Simulation summary

crystal, symmetry, system, theory, remark, formation enthalpy [eV]
Ta4CuGa, P4/mcc, "O_i×, 24-site supercell, all Δμ = 0 relative to the elemental phases", DFT (PBEsol), -, -2.86
MoWS2Te2, P-6m2, "neutral W vacancy, 24-atom cell, from the pure elements", PET-OMat-S (machine-learned potential), doubtful: it includes the strain energy of another functional's geometry, 5.21
Ca2Mg3Zn, R-3m, "O_i×, 24-site supercell, all Δμ = 0 relative to the elemental phases", SevenNet-0 (machine-learned potential), -, -4.72
PdAg3, P6_3/mmc, "Ag_Pd×, Pd-rich limit, 24-atom supercell", DFT (PBEsol), -, 0.17
Nb10Si7, P-31m, "V_Si× (6-fold site), Nb-rich limit, 34-atom supercell", hybrid DFT (HSE06), -, 0.00
TiW, Pmmn, "V_W× (next to 4 Ti and 4 W), Ti-rich limit, 32-atom supercell", PET-OMat-S (machine-learned potential), -, 2.16
MgY2In9, P4/mmm, "V_Y×, 24-site supercell, all Δμ = 0 relative to the elemental phases", DFT (PBEsol), -, 2.29
Sr2Zn2Sb2O, P63/mmc, "neutral Sr-on-Zn antisite, 42-atom cell, from the pure elements", DFT-LDA, doubtful: it includes the strain energy of another functional's geometry, -0.44
Pd12InSb3, P4/mmm, "Pd_Sb× (site 2 of 2), 32-site supercell, all Δμ = 0 relative to the elemental phases", GAM, doubtful: it includes the strain energy of another functional's geometry, 1.62
Ca2GeP2, Cmc2_1, "Li_i×, 30-site supercell, all Δμ = 0 relative to the elemental phases", hybrid DFT (HSE06), doubtful: it includes the strain energy of another functional's geometry, 0.39
Mg2TiIn3S8, R-3m, "neutral Ti-on-Mg antisite, 28-atom cell, from the pure elements", r²SCAN+rVV10, -, 0.93
NiO2F, C222_1, "V_F×, 32-site supercell, all Δμ = 0 relative to the elemental phases", hybrid DFT (HSE06), doubtful: it includes the strain energy of another functional's geometry, -6.48